Computed values

r2SCAN predicts that DyNi2Si (R-3m) (remark: 4f moments left out) has a net magnetic moment μ of 0.00 μ_B/atom.
r2SCAN+rVV10 predicts that a Co2FeAl(100)/rhombohedral CuAlO2(01-12) stack (remark: this method failed a lab check: work of separation) has an ideal work of separation of 1.73 J/m².
r2SCAN+rVV10 gives a MgCl2(0001)/hexagonal CdS(11-20) stack an ideal work of separation of 0.159 J/m², a minimum interfacial distance of 3.38 Å and a dipole potential step across the interface of -0.111 eV.
r2SCAN+rVV10 with HSE06 band edges predicts that a film of In(110) on CaAl4O7(11-1) (remark: this method failed a lab check: a barrier's change between two metals on one substrate) has a ΦBn of 2.03 eV and a ΦBp of 3.85 eV.
r2SCAN+rVV10 predicts that a monoclinic Ga2O3(100)/ZrSiO4(110) stack has an ideal work of separation of 0.934 J/m², a minimum interfacial distance of 1.95 Å and a dipole potential step across the interface of -0.116 eV.
r2SCAN+rVV10 predicts that P63mc GaN(10-10) on Pnma NdBO3(101) has an ideal work of separation of 1.17 J/m², a minimum interfacial distance of 1.93 Å and a dipole potential step across the interface of 1.13 eV.
r2SCAN+rVV10 gives a Ti(10-10)/NaBr(100) stack a minimum interfacial distance of 2.69 Å and a dipole potential step across the interface of 1.35 eV.
r2SCAN gives the (001) surface of Ti5Ga2N (I4/mmm) a surface formation energy of 1.77 J/m².